| Crystal | Symmetry | System | Method | Remark | Formation energy [eV] |
|---|---|---|---|---|---|
| M'-YTaO4 | P2/c | neutral O vacancy (3-fold site), 24-atom cell, from the pure elements | vdW-DF-C09 | doubtful: it includes the strain energy of another functional's geometry | 7.10 |
| Co2Nb | Fd-3m | neutral V_Co, 24-atom cell, Co-rich growth conditions | PET-OMat-S (machine-learned potential) | - | 1.83 |
| GaInSSe | P-3m1 | neutral In_Ga, 32-atom supercell, referenced to the pure elements | PBE+D3(BJ) | - | 0.07 |
| BiTeCl (bismuth tellurochloride) | P6_3mc | neutral Li_i, 24-atom supercell, -1% in-plane biaxial strain, (0001)-oriented in the ordered crystal's frame, pure-element reservoirs | r2SCAN+rVV10 | doubtful: it includes the strain energy of another functional's geometry | -0.92 |
| Al4CuTi | I-4m2 | neutral V_Cu, 24-atom supercell, referenced to the pure elements | DFT-PBEsol | doubtful: it includes the strain energy of another functional's geometry | 1.15 |
| Al4PAs2Sb | P-42m | neutral As_Sb, 64-atom supercell, referenced to the pure elements | DFT-PBEsol | doubtful: it includes the strain energy of another functional's geometry | -0.91 |
| hcp Re | P63/mmc | neutral H interstitial, 48-atom cell, from the pure elements | r2SCAN+rVV10 | doubtful: it includes the strain energy of another functional's geometry | -0.03 |
| Ga4As3P | Cm | neutral P-on-As antisite (site 3 of 3), 32-atom cell, from the pure elements | MACE-MPA-0 (machine-learned potential) | - | -0.13 |
| Nb5Hf3N8 | Pmm2 | neutral V_N (site 1 of 4), 32-atom supercell, referenced to the pure elements | DFT-r2SCAN | doubtful: it includes the strain energy of another functional's geometry | 3.27 |
| ScBi2AlO6 | R3 | neutral Bi vacancy (site 2 of 2), 30-atom cell, from the pure elements | DFT-PBEsol | doubtful | 5.76 |
| MnMg3Te4 | P-4m2 | neutral V_Te (next to 4 Mg), 32-atom supercell, referenced to the pure elements | PET-OMat-S (machine-learned potential) | - | 3.60 |
| In3As2Sb | P3m1 | neutral As interstitial, 24-atom cell, from the pure elements | DFT-PBEsol | doubtful | 1.85 |
| Ir3CaSrO8 | R3m | neutral V_Ir, 26-atom supercell, referenced to the pure elements | DFT-PBEsol | doubtful | 2.26 |
| Nb2ScLaO8 | I-4 | neutral V_O (site 2 of 2), 24-atom supercell, referenced to the pure elements | MACE-MPA-0+D3(BJ) (machine-learned potential) | - | 5.14 |
| GeSi15 | Cm | neutral Ge interstitial, 48-atom cell, Si-rich | DFT-r2SCAN | doubtful | 1.33 |
| GeSi2N4 | Cc | neutral V_Ge, 28-atom supercell, referenced to the pure elements | TPSS | doubtful: it includes the strain energy of another functional's geometry | 7.79 |
| ReMo2WS8 | Pmm2 | neutral H_i, 24-atom supercell, referenced to the pure elements | PBE+D3(BJ) | - | 1.49 |
| MgSiP2O8 | Amm2 | neutral V_P (site 1 of 2), 24-atom supercell, referenced to the pure elements | DFT-r2SCAN | doubtful | 9.90 |
| ThPt2 | Fd-3m | neutral Th-on-Pt antisite, 24-atom cell, Pt-rich | DFT-PBEsol | - | 5.70 |
| Al9Fe2Ba | P6/mmm | neutral Al_i, 24-atom supercell, referenced to the pure elements | DFT-r2SCAN | - | 1.40 |
| Al2PAs | P3m1 | neutral P_Al (site 3 of 6), 48-atom supercell, referenced to the pure elements | DFT-r2SCAN | - | 3.06 |
| InGaPAs | P1 | neutral Ga interstitial, 24-atom cell, from the pure elements | MACE-MPA-0+D3(BJ) (machine-learned potential) | - | 1.98 |
| ZnCuNi2 | Fm-3m | neutral V_Ni, 32-atom supercell, referenced to the pure elements | SevenNet-0 (machine-learned potential) | - | 0.57 |
| Al2CuIr | Cmme | neutral V_Cu, 32-atom supercell, referenced to the pure elements | r2SCAN+SOC | doubtful: it includes the strain energy of another functional's geometry | 0.71 |